We ran r2SCAN+rVV10 on Tl2UO2Cl4 (C2/m, No. 12) and found that its mean Bader basin volume (Tl) is 29.7 Å³, its mean Bader basin volume (U) is 16.0 Å³, its mean Bader basin volume (O) is 16.7 Å³ and its mean Bader basin volume (Cl) is 28.3 Å³.
We ran r2SCAN on CaAu2Zn9 (I41/amd) and found that its mean Bader basin volume (Ca) is 14.7 Å³, its mean Bader basin volume (Au) is 22.4 Å³ and its mean Bader basin volume (Zn) is 15.2 Å³.
We ran r2SCAN+rVV10 on Rb2FeTe2 (Ibam) and found that its mean Bader basin volume (Rb) is 31.0 Å³, its mean Bader basin volume (Fe) is 15.6 Å³ and its mean Bader basin volume (Te) is 54.4 Å³.
We ran r2SCAN+U on AgCr3O9 (C2221) and found that its mean Bader basin volume (Ag) is 18.5 Å³, its mean Bader basin volume (Cr) is 7.7 Å³ and its mean Bader basin volume (O) is 17.0 Å³.
When Ca3Ge2Si2 (Immm) is calculated with r2SCAN, the mean Bader basin volume (Ca) is 14.8 Å³, the mean Bader basin volume (Ge) is 32.8 Å³ and the mean Bader basin volume (Si) is 25.0 Å³.
We ran r2SCAN+rVV10 on CoTaTe5 (Cmcm, No. 63) and found that its mean Bader basin volume (Co) is 12.0 Å³, its mean Bader basin volume (Ta) is 14.8 Å³ and its mean Bader basin volume (Te) is 31.0 Å³.
When Ag6PdF12 (R-3, No. 148) is calculated with r2SCAN, the mean Bader basin volume (Ag) is 17.8 Å³, the mean Bader basin volume (Pd) is 11.1 Å³ and the mean Bader basin volume (F) is 13.4 Å³.
When ScPt2Zn3 (P6/mmm) is calculated with r2SCAN, the mean Bader basin volume (Sc) is 12.3 Å³, the mean Bader basin volume (Pt) is 21.4 Å³ and the mean Bader basin volume (Zn) is 13.9 Å³.
We ran r2SCAN on sodium beryllate (P21/c, No. 14) and found that its mean Bader basin volume (Na) is 8.9 Å³, its mean Bader basin volume (Be) is 1.5 Å³ and its mean Bader basin volume (O) is 19.4 Å³.
We ran r2SCAN on Mo3CoB3 (Cmcm, No. 63) and found that its mean Bader basin volume (Mo) is 12.4 Å³, its mean Bader basin volume (Co) is 10.0 Å³ and its mean Bader basin volume (B) is 8.0 Å³.
We ran r2SCAN on CsGeB3O7 (Pna21, No. 33) and found that its mean Bader basin volume (Cs) is 37.1 Å³, its mean Bader basin volume (Ge) is 7.6 Å³, its mean Bader basin volume (B) is 1.5 Å³ and its mean Bader basin volume (O) is 16.4 Å³.
When W2Ga3Al4 (C2/m, No. 12) is calculated with r2SCAN, the mean Bader basin volume (W) is 25.6 Å³, the mean Bader basin volume (Ga) is 15.8 Å³ and the mean Bader basin volume (Al) is 9.2 Å³.
We ran r2SCAN on CrThS3 (Pnma) and found that its mean Bader basin volume (Cr) is 11.1 Å³, its mean Bader basin volume (Th) is 20.0 Å³ and its mean Bader basin volume (S) is 24.3 Å³.
When VWO4 (P-1, No. 2) is calculated with r2SCAN+U, the mean Bader basin volume (V) is 8.0 Å³, the mean Bader basin volume (W) is 9.8 Å³ and the mean Bader basin volume (O) is 11.9 Å³.
When Ta11Nb (Cmmm, No. 65) is calculated with r2SCAN, the mean Bader basin volume (Ta) is 18.2 Å³ and the mean Bader basin volume (Nb) is 16.9 Å³.
When K2EuP2S7 (C2) is calculated with r2SCAN+rVV10, the mean Bader basin volume (K) is 21.5 Å³, the mean Bader basin volume (Eu) is 18.2 Å³, the mean Bader basin volume (P) is 10.1 Å³ and the mean Bader basin volume (S) is 31.5 Å³.